Simulation summary

[PBEsol] Si: silicon with 3 Si removed, in charge state −1, structure ea89dd: energy difference ΔE with respect to the starting configuration = -0.99 eV